Computed values

compound, space group, case, functional, remark, result
HfVZrCrN4, Pmm2, -, HSE06, -, energy of formation -1.42 eV per atom
cesium dibromoiodate(I), R-3m, -, HSE06, doubtful, hole mass (harmonic mean over directions) 1.608 m_e
CaTaPd6, P4/mmm, "In substituting for Pd (next to 4 Ca and 8 Pd), 1 in 24", r2SCAN+SOC, doubtful, density of states within about 0.4 eV of the Fermi level 0.192 states/eV per atom
Na2Li2ZrS2O2, C2/m, -, PBEsol, -, hole mass (harmonic mean over directions) 0.634 m_e
ZrNbSn (001) surface, I4/mmm, 15.4 Å film, PBEsol, -, surface energy 1.40 J/m²
CoPd2Al3, P4/mmm, -, PBEsol, -, transverse speed of sound in a polycrystal 3.125 km/s; elastic Debye temperature 441.2 K
CaY2Cu6 (10-10) surface, P6/mmm, 12.5 Å film, r2SCAN+SOC, -, computed band gap 0.00 eV
URh2Ge2, P4/nmm, -, PBEsol, not the ground state, density of states within about 0.2 eV of the Fermi level 1.917 states/eV per atom; spin polarisation near the Fermi level 64.50 %; largest spin moment on one atom 1.867 μB
Ba4Pd3, I-43d, "neutral Pd-site vacancy (VPd), 28-atom cell", r2SCAN+SOC, -, density of states within about 0.4 eV of the Fermi level 0.591 states/eV per atom
NiAu2, I4/mmm, "(110) surface, 8.0 Å film", r2SCAN, -, work function 5.19 eV
In4PAs2Sb, I-42m, "substitutional Ti on the In site (TiIn), 1 in 16", r2SCAN, -, substitution energy 0.17 eV
Ti3MoCo2, P4/mmm, -, AM05, -, volume 13.6 Å³ per atom